| formula | case | theory | remark | log K value for the reaction at 25 °C |
|---|---|---|---|---|
| reaction [Ti(OH)₄(H₂O)₂] + NH₂OH ⇌ [Ti(NH₂O)(OH)₃(H₂O)] + 2 H₂O in aqueous solution | ligand, in any protonation state: hydroxylamine | ωB97M-V/C-PCM//B3LYP-D4 with no outer waters | not checked against measurements, and ωB97M-V/SMD's mean absolute error on binding constants is 8.1 log units | 7.3 |
| reaction [SbF₂(OH)₂]⁻ + HF ⇌ [SbF₃(OH)]⁻ + H₂O in aqueous solution | - | PBE0-D3(BJ)/SMD//B3LYP-D4 with 12 explicit outer waters | not checked against measurements, and ωB97M-V/SMD's mean absolute error on binding constants is 1.8 log units | 1.7 |